DFT results

MgP2SnS6, nanosheet / DFT (r2SCAN) / computed energy band gap: 2.17 eV
HfZr2TiO8 [#82], -2% uniaxial strain parallel to [110] / DFT (r2SCAN) / computed E_g^dir: 3.911 eV
TiSi2O6 [#21] / DFT (r2SCAN) / hole eff. mass (directional harmonic avg.): 2.073 m₀
WVSe2Te2 [P-6m2], spins ferromagnetic / DFT (r2SCAN) / magnetic moment: 0.18 μB per atom
In2AlP2As [P3m1] / DFT-PBEsol / lowest optical phonon frequency at Γ (imaginary shown as negative): 44.29 cm-1
Ge2SiC [#25] / DFT-PBE / formation energy per atom: 0.40 eV per atom
Ca3Zn4As4 [#71] / DFT-PBEsol / formation energy per atom: -0.61 eV per atom
In2GaAlN4 [#156], ordered P3m1 structure with 30% unlike-atom pairs / DFT (LDA) (remark: doubtful: it includes the strain energy of another functional's geometry) / formation energy per atom: -0.79 eV per atom